Calculated properties

## clean TiN(100), surface N atom (bonded to 5 Ti, and to W of the adsorbate; level with the adsorbate-free surface's top heavy atom) beside the adsorbed product of the step WF6 → WF5* + F*, coverage 0.86 per nm²
r²SCAN on r²SCAN+rVV10 geometries results
remark: the program warned about the relaxation's electronic state; the product may have lower forms
Bader charge of N (ground state): -1.83 e
Bader charge of N (with the core hole, counting its charge): -1.53 e

## hydroxylated m-HfO<sub>2</sub>(-111) termination (per nm²: 2.3 terminal OH, 2.3 μ-OH, 2.3 H<sub>2</sub>O), N atom (bonded to 2 C, and to Hf of the surface) of intact adsorbed pyridine, coverage 0.76 per nm²
r²SCAN on r²SCAN+rVV10 geometries results
Bader charge of N (ground state): -1.35 e
Bader charge of N (with the core hole, counting its charge): -1.21 e
adsorbate's gain of Bader electrons with the core hole (which overstates the charge transfer): 0.15

## bare Ge(100) p(2×2) surface with tilted dimers, N atom (in C2H6N; bonded to 2 C, and to Ge of the surface) of the adsorbed product of the step Ta(NMe2)5 → Ta(NMe2)4* + NMe2*, coverage 0.78 per nm²
r²SCAN on r²SCAN+rVV10 geometries results
remark: the product may have lower forms
Bader charge of N (ground state): -1.25 e
Bader charge of N (with the core hole, counting its charge): -1.20 e
adsorbate's gain of Bader electrons with the core hole (which overstates the charge transfer): 0.31